Simulation summary

crystal & space group & case & functional & remark & result \\
\hline
bulk diffusion of F in W & - & - & r²SCAN & this method missed its lab check & relative stability of substitutional F (energy above the lowest-energy F state there) 0.00 eV; energy of interstitial F above the most favourable F configuration there 0.59 eV \\
In-Zn-O in the amorphous phase (In:Zn at. ratio 2:1) & - & Zn atom (bonded to 4 O; 3.16 Å from the defect) at interstitial H (charge -1; as H on metal; nearest metals In at 1.9 Å, In at 2.0 Å, Zn at 2.9 Å, In at 3.1 Å and In at 3.1 Å) & r²SCAN & not checked against measurements; a learned potential made the glass; usually not the lowest form at this charge; without the cell's charged background, about 0.2 eV higher per unit of positive charge; with the core hole its sign may differ & initial-state Zn 1s core-level binding energy shift relative to the Zn average in the defect-free film -0.07 eV; change in the atom's initial-state Zn 1s binding energy on introducing the defect -0.19 eV \\
polar orthorhombic (Pca21) Hf0.25Zr0.75O2 with Ge on 3.12% of the cation sites & - & stress-free, one quasi-random Zr24Hf7GeO64 cell, lowest unconstrained path found for polarization reversal in 32 formula units & GGA-PBEsol & not checked against measurements & polarization switching barrier 25.9 meV per formula unit \\
In-Zn-O in the amorphous phase (In:Zn at. ratio 1:1) & - & O atom (neighbours Zn at 1.92 Å (which has 4 O), In at 2.16 Å (6 O), In at 2.26 Å (5 O), In at 2.28 Å (6 O)), defect-free quenched configuration #7, spectral broadening 1 eV, measured ZnO peak used as the energy calibration standard & r2SCAN with a full core hole & not checked against measurements; a learned potential made the glass & O K-edge absorption cross section at the 1st of 3 peaks 1.20 Mb; O K-edge XAS peak cross-section (peak 2 of 3) 0.66 Mb; photoabsorption cross-section σ at the 3rd of 3 O K-edge peaks 0.40 Mb \\
V_Ga(H)_3 defect near the interface of an Al$_{2}$O$_{3}$ overlayer on GaN(0001) & - & 0.8 Å inside GaN from interface 1, Al$_{2}$O$_{3}$/GaN on the (0001) Ga face & HISS & one site in one model; one charge is only metastable; includes a wider rearrangement of the stack; the same calculation in HSE06 missed its lab check & ε(+2/+1) − E$_{VBM}$, GaN -0.07 eV \\
OH-terminated α-cristobalite SiO$_{2}$(101) with 4.9 single Si-OH groups per nm² & - & band of the bend of OH bonded to Al (mixed with the motion of the slab's own bonds; the lower in wavenumber of 2 such; one mode per cell) at the reacting site before the step Al-O-H* + HfCl4 → Al-O-HfCl3* + HCl (earlier: AlMe3 monomer binds at O-H and loses Me as CH4, then H2O replaces the grafted group's Me with OH, releasing CH4 (twice)), in-plane cell area of 1.6 nm² & rev-vdW-DF2 & not checked against measurements; less sure, as it couples to atoms that were held & IR intensity per cell with the field normal to the surface 0.8 km/mol \\
Ga-Zn-O in the amorphous phase (Ga:Zn at. ratio 1:1) & - & Ga atom (bonded to 4 O at 1.81 to 1.92 Å) (the 2nd highest in coupling of 6 such), defect-free, melt-quenched sample 3 & LAK on r2SCAN geometries & such values missed their lab check; a learned potential made the glass & ⁷¹Ga quadrupole coupling constant (C_Q) 14.0 MHz \\
an extra Re atom in amorphous W2C & - & relaxed from the largest voids, mean over sites & r²SCAN & a learned potential made the glass & Bader charge of Re at rest 0.05 e; Bader volume of Re at its equilibrium site 15.1 Å^3; Re magnetic moment at the energy minimum 0 μ_B; nearest-neighbor distance of Re in the relaxed structure 2.06 angstrom \\
α-alumina & R$\bar{3}$c, rhombohedral & ($\mathrm{H_{i}}$ + $\mathrm{Zn_{Al}}$) complex, overall spin moment 1 μB when the defect charge is +1, 0 μB when it is 0 & DD-r2SCAN & the carrier changes its orbital on the way; such barriers missed their lab check, and real ones can be far lower & E$_{b}$ (Marcus), hole capture, q = 0 0.00 eV \\
wet-etch step in which aqueous HF$_{2}$⁻ breaks the Si-O bond of the SiO$_{2}$ cluster model Si(OH)$_{3}$-OSi(OSiH$_{3}$)$_{3}$ & - & extra explicit waters: 3, etchant: 1 M, mechanism: associative, path: alternative to the lowest found & r2SCAN-D4/SMD//B3LYP-D4 & this method missed its lab check & maximum Gibbs energy rise from the reactants or any minimum to a later transition state at 25 °C 37.4 kJ/mol \\
trigonal Cu$_{2}$Al$_{3}$ & P$\bar{3}$m1, trigonal & site-exchange disorder, long-range order parameter S = 0.75, with 1 fully ordered and 0 fully disordered, static lattice, directionally averaged & LDA + Kubo-Greenwood on PBEsol geometries & not checked against measurements; a cell changed shape, which a film might not allow & ρ$_{0}$ 35.4 μΩ-cm \\
beta-silicon nitride & - & ($\mathrm{Hf_{Si}}$ + $\mathrm{C_{Si}}$) complex, charge +1, spin 1/2, about C1 symmetry, nucleus: N with 2 Si at 1.73 Å, with the most spin & PBEsol on HSE06 geometries & - & ¹⁴N Fermi contact hyperfine constant 17.1 MHz; axial part b of the ¹⁴N hyperfine interaction (A∥ = a$_{iso}$ + 2b) 30.0 MHz; C$_{Q}$(¹⁴N) 3.97 MHz; spin-up minus spin-down electron count in the atom's Voronoi cell 0.630 electrons \\
gas-phase dissociative electron attachment e⁻ + NbCl5(OMe2) → NbCl4(OMe2) + Cl⁻ & - & - & r2SCAN-D4//ωB97X-D3(BJ) & not checked against measurements & thermochemical threshold at 0 K -0.48 eV \\
a-SiO$_{2}$ on monolayer MoS$_{2}$ & - & Si atom (bonded to 3 O at 1.61 to 1.65 Å and 1 Si at 2.43 Å; 1.4 Å from the defect's centre; 7.1 Å into the amorphous SiO2 from the other interface) at an O vacancy (charge 0; 7.6 Å into the amorphous SiO2 from the interface) in a stack & r2SCAN ΔSCF on HSE06+D3(BJ) geometries & atoms' shifts narrowly missed their lab check; one small model of the interface; the frozen core made Si's shifts 12% too large in test molecules & change in the same atom's Si 2p binding energy on introducing the defect -0.74 eV \\
c-indium oxide & - & $\mathrm{Ca_{In}}$ defect, 6-fold O-coordinated In site, mean distance 2.18 Å, total magnetic moment 1 μB for q = 0 and 0 μB for q = -1 & DD-r2SCAN & the same atoms are lower as another defect; from an extrapolated curve; such values missed their lab check & reorganisation energy λ for q = 0, starting at the q = -1 equilibrium geometry 0.97 eV; Huang–Rhys factor for lattice relaxation after the charge-state change -1 → 0, evaluated in charge state 0 33 \\
oxidative reaction of CH3C(O)OOH with the Ge–Ge linkage of GeH$_{2}$(GeH$_{3}$)–GeH$_{3}$ (a molecular model of germanium) in aqueous medium & - & single-step oxidation in 1 M etchant, 3 extra water molecules treated explicitly & ωB97M-V/SMD//B3LYP-D4 & this method missed its lab check; probably too high, as this functional overestimates saddles with a long O-O bond; ωB97M-V's barriers for Ge and SiGe are far above those from measured etch rates & continuum solvation contribution to ΔG‡ at 25 °C -15.2 kJ/mol; zero-point correction to the Gibbs free energy barrier at 25 °C -1.5 kJ/mol; thermal enthalpy term ΔH‡_therm of the Gibbs energy of activation at 25 °C 4.3 kJ/mol \\
aqueous conversion of [Ce(HSO4)(H2O)8]³⁺ (tricapped trigonal prismatic, singlet, ligand bound by 1 sulfuryl O, protonated at sulfuryl O) to [Ce(HSO4)(H2O)7]³⁺ (square antiprismatic, singlet, ligand bound by 1 sulfuryl O, protonated at sulfuryl O) & - & balanced by liquid water; ligand, in any protonation state: sulfate & LC-ωPBE-D3(BJ)/SMD//B3LYP-D4 with no outer waters & not checked against measurements & standard Gibbs energy change at 25 °C -16.8 kJ/mol \\
N-doped Pca2₁ ZrO$_{2}$ with N substituting on 3.12% of the anion sublattice and compensating O vacancies on 1.56% of O sites & - & (111) film, biaxial strain of 0%, Zr$_{32}$O$_{61}$N$_{2}$ cell, uniform switching in which the structure passes through the tetragonal phase & DFT-LDA & not checked against measurements & polarization switching barrier 28.6 meV per formula unit; total energy change on polarization reversal with the dopant configuration frozen 12.0 meV per formula unit; spontaneous polarization P$_{s}$ (half the switched charge along c) 51.3 μC cm⁻² \\
Sb atom occupying an W site in amorphous W$_{64}$B$_{20}$N$_{16}$ & - & site average & PBEsol on r2SCAN geometries & not checked against measurements; a learned potential made the glass; some hops don't start from their lowest state; some hops differ from the host atom's; only 2 sites gave a value; sites were chosen for an easy hop of the host's atom & binding energy to a neighboring W vacancy (positive = attractive) 0.94 eV \\
aqueous reaction Si(NH$_{2}$)$_{2}$(OH)-N(SiH$_{3}$)$_{2}$ + H$_{2}$PO$_{4}$⁻ (Si–N scission, SiN_x cluster model) & - & extra explicit waters: 3, etchant: 1 M, mechanism: associative, path: alternative to the lowest found & ωB97M-V/C-PCM//B3LYP-D4 & this method missed its lab check; ωB97M-V's Si-N barriers are far below those from measured etch rates & maximum Gibbs energy rise from the reactants or any minimum to a later transition state at 25 °C 53.6 kJ/mol \\
clean m-HfO$_{2}$($\bar{1}$11) & - & adsorbed product of the step SiCl3* → SiCl2* + Cl* (earlier: Si2Cl6 dissociates at its bond to SiCl3; SiCl3 = trichlorosilyl), 0.76 nm⁻² coverage & r2SCAN on r2SCAN+rVV10 geometries & the product may have lower forms & vacuum-level shift upon adsorption (vs. the adsorbate-free surface) 0.58 eV \\
β-ZrF4(100) & - & ligand transfer F* + SiBr4 → Br* + SiFBr3, which hands Br to a top Zr atom (originally bonded to 6 F), 1.54 nm² cell & ωB97M-V//r2SCAN+rVV10 & not checked against measurements & pre-reaction adsorption energy, negative for a bound state -0.59 eV; energy of reaction from the isolated reactants to the adsorbed products, without desorption -0.72 eV; E$_{rxn}$ for the most stable form of the surface found, isolated reactants to isolated products -0.26 eV \\
gaseous AsH(NEtMe)2 & - & name: bis(ethylmethylamino)arsine & r2SCAN-D4//ωB97X-D3(BJ) & not checked against measurements & IP_vert 7.18 eV; IE_ad 6.96 eV \\
hexagonal niobium disilicide (NbSi$_{2}$) & P6$_{2}$22, hexagonal & Al in solid solution, Δμ$_{i}$ ≤ 0 and vacancy E$_{f}$ ≥ 0 as the only bounds on the rich limits, no limits from other compounds & optB86b-vdW on r2SCAN geometries & the same calculation in r2SCAN missed its lab check & equilibrium activation energy Q for diffusion via Si vacancies in the Nb-rich limit, measured from its lowest-energy site 2.38 eV; equilibrium activation energy for diffusion by the Si vacancy mechanism, relative to its most stable site (Si-rich limit) 3.18 eV \\
cubic boron nitride (BN) & F$\bar{4}$3m, cubic & ($\mathrm{Vac_{N}}$ + $\mathrm{Mg_{B}}$) complex, most stable configuration of each charge state & HSE & not checked against measurements & V$_{rel}$ (q = -1, E$_{F}$ = VBM) 6.1 Å^3; defect relaxation volume in charge state -1 at E$_{F}$ = E$_{CBM}$ 5.6 Å^3; lowest (most negative or least positive) strain derivative of the formation energy among defect orientations, (001) biaxial tension, charge state -1, Fermi level at the valence band maximum -300 meV/%; upper bound over defect orientations of the formation energy change per unit tensile biaxial strain in the (001) plane, charge -1, Fermi level at VBM -121 meV/%; strain derivative of the defect formation energy for uniaxial stress along [110] (tensile strain positive), charge state -1, E$_{F}$ at the VBM, minimum over defect orientations -209 meV/%; formation energy change per unit tensile strain under [110] uniaxial stress, highest value over orientations, q = -1, E$_{F}$ at the valence band maximum -38 meV/% \\
Si–Si bond cleavage in the silicon cluster model SiH(SiH$_{3}$)(OH)-SiH$_{3}$ by OH⁻ in the presence of N(CH$_{3}$)$_{4}$⁺ in aqueous solution & - & 1 M pre-complexed etchant, +3 explicit H2O, associative route & ωB97M-V/SMD//B3LYP-D4 & this method missed its lab check & Gibbs free energy change from the separated reactants to the product complex at 25 °C -109.6 kJ/mol \\
clean GaAs(110) & - & N atom (bonded to 2 C and Ti; one of 2 alike) of intact adsorbed Ti(NMe2)4, 0.74 nm⁻² coverage & HSE06 ΔSCF on r2SCAN+rVV10 geometries & not checked against measurements & N 1s core-level shift with respect to N bound to 2 C and Ti in gaseous Ti(NMe2)4 0.46 eV \\
HfZrO4 & Pc & Al on Zr's site next to W on Hf's site, polar orthorhombic phase, Hf and Zr in alternate (001) planes, charge +2, spin 1/2, about C1 symmetry, nucleus: O with 1 W at 1.97 Å and 2 Zr at 2.09 to 2.39 Å, 2.7 Å from the atom with the most spin & PBEsol on HSE06 geometries & - & isotropic hyperfine interaction with the oxygen-17 nucleus -5.34 MHz; ¹⁷O anisotropic hfi parameter (A∥ − a)/2 -9.86 MHz; e²qQ/h for ¹⁷O -2.93 MHz; spin-up minus spin-down electron count in the atom's Voronoi cell 0.061 electrons \\
rutile titanium dioxide & - & $\mathrm{Os_{Ti}}$ defect, overall spin moment 3 μB when the defect charge is +1, 2 μB when it is 0 & r2SCAN + one-dimensional multiphonon theory with HSE06 coupling & depends on the cell's size; from an extrapolated curve; other routes probably dominate; such values missed their lab check badly, and real capture can be far faster & direct non-radiative multiphonon capture cross-section for electrons at 300 K, defect initially in charge state +1 3.9e-15 cm² \\
the reaction CH3OH* → CH3O* + H* on Ir(211) precovered with 1.6 (EtCp) per nm² & - & 1.82 nm² cell & rev-vdW-DF2 & this method missed its lab check on clean surfaces' barriers; the clean surface's cell may differ in width & transition-state destabilization relative to the clean surface, both energies referenced to the gas (positive = less stable) -0.01 eV \\
monoclinic arsenic triselenide & P2$_{1}$/c, monoclinic & $\mathrm{Sr_{As}}$ defect, 4e site, 3 × Se at avg. 2.42 Å, most favorable growth limit for this defect, Δμ(Sr) = -4.79 eV, Δμ(As) = -0.34 eV vs. the elements & r2SCAN+rVV10 with HSE06 band edges & not checked against measurements & defect formation energy of the +3 charge state for E$_{F}$ at the valence band edge 0.52 eV; defect formation energy of the +1 charge state for E$_{F}$ at the valence band edge 0.63 eV; defect formation energy of the 0 charge state for E$_{F}$ at the valence band edge 1.61 eV; defect formation energy of the -1 charge state for E$_{F}$ at the valence band edge 2.21 eV; defect formation energy with E$_{F}$ halfway between the VBM and CBM 1.21 eV \\
a shorted capacitor of wurtzite AlN (0001) between Al(111) electrodes & - & 8 cation planes thick, fcc Al strained to fit the film, abrupt single-domain model, polarized from bottom to top, with one N vacancy in the layer of cation plane 4 from the bottom, one per 58 Å², neutral cell & PBEsol on r2SCAN+rVV10 geometries & not checked against measurements; an electrode reconstructed & defect formation energy of the vacancy (chemical potential from N$_{2}$ at 0 K, no correction applied) 5.30 eV \\